DFT results

Q: What does B2GP-PLYP-D3(BJ)//ωB97X-D3(BJ) give for the gas-phase reaction e + Si(NCO)₄ → NCO⁺ + Si(NCO)₃ + 2e (remark: not checked against measurements)?
A: The thermochemical onset at 0 K is 17.14 eV.

Task: estimate the RPBE result for the asymmetric 52.2° grain boundary (3 -4 0)/(2 -11 10) (Σ75) in CsCl-type NiAl (remark: not checked against measurements; may depend on the cell's size).
Answer: grain boundary energy 1.08 J/m²

Task: estimate the r²SCAN result for W [Im-3m] (in hydrostatic tension) (remark: past the first instability in r2SCAN).
Answer: minimum phonon frequency over q-points commensurate with a small supercell at an average linear strain of 12% (excluding acoustic modes at Γ, imaginary given as negative) -1.60 THz

Q: What does HSE give for Mg incorporated on the Si sublattice (Mg_Si) in β-silicon nitride (spin magnetic moments of 1 and 0 μB in charge states -1 and -2, respectively) (remark: from an extrapolated curve; such barriers missed their lab check, and real ones can be far lower)?
A: The classical hole trapping barrier from configuration-coordinate potential energy curves, defect charge -2 before capture is 0.22 eV.

Task: estimate the r²SCAN result for a C interstitial (Cᵢ) in cubic strontium titanate [#221] (remark: the perfect host is probably unstable at 0 K; this charge state isn't settled).
Answer: shortest C–O bond length, q = +4 1.29 Å, shortest C–O bond length, q = -1 1.33 Å and shortest C–O bond length, q = -2 1.39 Å

Task: estimate the CCSD(T)//ωB97X-D3(BJ) result for the formation of the ClO₂⁺/F⁻ ion pair in electron collisions with free ClO₂F molecules (remark: not checked against measurements).
Answer: thermochemical onset at 0 K 9.10 eV

Q: What does RPBE give for the Σ31 (7-32)[11-2] symmetric tilt grain boundary in CsCl-type IrAl (remark: not checked against measurements)?
A: The work of separation into two free surfaces is 2.83 J/m².

Task: estimate the rev-vdW-DF2 result for SiOC(CH₃)(CHC(CH₃)(O))(a) fragmentation to acac(a) + Si(a) on (101̄1)-oriented ruthenium (acac: acetylacetonate) (remark: this method missed its lab check).
Answer: activation energy (Ea) relative to the adsorbed reactant state 1.00 eV

Task: estimate the PBE0-D3(BJ)//ωB97X-D3(BJ) result for the gas-phase dissociative ionization e⁻ + Ir(OMe)2 → Ir(OMe)⁺ + OCH3 + 2 e⁻ (remark: not checked against measurements; a ground state's spin is unsure).
Answer: thermochemical onset at 0 K 11.65 eV

Q: What does PBE0-D3(BJ)//ωB97X-D3(BJ) give for gaseous BF(NH2) (name: amidofluoroboron) (remark: not checked against measurements)?
A: The vertical IP is 8.93 eV, the adiabatic ionisation energy is 7.29 eV, the vertical first electron affinity is 0.05 eV, the adiabatic electron affinity is 0.26 eV and the vertical detachment energy (VDE) of the anion is 0.57 eV.

Q: What does RPBE on rescaled rev-vdW-DF2 geometries give for one I atom filling a single Si vacancy in the uppermost plane of the Ni/Si-terminated NiSi (010) facet (cell edges b₀ < a₀ < c₀, I sits off the site in the optimized structure) (remark: the same calculation in rev-vdW-DF2 missed its lab check on pure metals)?
A: The E_sub (I from HI(g) − ½H₂(g), Si to Si(s)) is -0.73 eV and the E_seg (vs. equivalent site 5.0 Å deep, negative when this site is preferred) is -4.77 eV.

Task: estimate the GGA-PBEsol result for the band of the O-H stretch of weakly hydrogen-bonded OH bonded to Si (3 modes per cell) at the reacting site before the step O-H* + Si(nPr)(OMe)3 → O-Si(nPr)(OMe)2* + MeOH on α-cristobalite SiO2(101) with 4.9 single silanols per nm² (1.6 nm² cell) (remark: not checked against measurements).
Answer: IIR per cell (E ⊥ surface) 43 km/mol

Task: estimate the r2SCAN+rVV10 result for one K atom on free-standing monolayer 1T-SnS2 with two S vacancies, one in each face and as close as they can be (where it lands).
Answer: atoms-in-molecules (AIM) charge on K 0.89 e, local magnetic moment on the K atom from Hirshfeld partitioning 0.01 Bohr magnetons, total magnetization 1 Bohr magnetons and shortest K-S distance 3.15 Å

Q: What does PBE0-D3(BJ) on r2SCAN+rVV10 geometries give for the reaction Si-C + HF → Si-F + H-C of one molecule with one Si-C bond in hydrogenated amorphous silicon carbonitride (SiCN:H) with 21% H (modelled as Si46N32C26H28) (at one 2.03 Å bond picked for a low transition state, with the attacked Si bonded to 2 N and 2 C, and the leaving C to 4 Si at angles of 112°, 121° and 131° to the bond) (remark: the glass is a bond-switching model; this glass's gap and easiest reactions may be those of defects)?
A: The calculated zone-center band gap of the bare supercell before adding the molecule is 4.65 eV, the calculated Γ-point band gap of the supercell in the pre-reaction complex is 4.59 eV, the calculated transition-state band gap at Γ is 4.64 eV and the calculated cell bandgap at the Γ point after the reaction is 4.88 eV.

Task: estimate the ωB97X-D3(BJ) result for the transition state of the gas-phase protolysis MoH2Cp2 + N2H4 → MoH(NH2NH)Cp2 + H2 (step 1 of 2 on the singlet surface).
Answer: magnitude of the imaginary wavenumber 424 cm-1 and Hirshfeld charge of the first reactant fragment -0.06 e

Q: What does PW6B95-D3(BJ)//ωB97X-D3(BJ) give for the reactant complex of the gas-phase abstraction TaBr5 + CH3 → TaBr4 + CH3Br (doublet) (remark: not checked against measurements; strong spin-orbit coupling is left out)?
A: The enthalpy relative to the separated reactants at 298 K is -28.6 kJ mol⁻¹.